First-principles data

We ran HSE06 on a neutral Pd-on-In antisite in YPd9In2 in P4/mmm (24-atom cell, from the pure elements) (remark: doubtful: it includes the strain energy of another functional's geometry) and found that its defect formation enthalpy ΔHf is 2.45 eV.
When a (100) slab of BiZrY in P4/nmm, No. 129 (d_slab = 4.3 Å) is calculated with N12, the E_vac − EF is 3.05 eV.
We ran HISS on L12 AlPt3 and found that its density of states within about 0.2 eV of the Fermi energy is 0.526 states/eV per atom and its mean magnitude of the group velocity on the Fermi surface is 4.736 10⁵ m/s.
We ran PBEsol on a (001) film of BiF2Cl (about 14 Å thick (on the ordered crystal's own axes), with H for the outermost F) and found that its E_vac − E_CBM is 4.00 eV.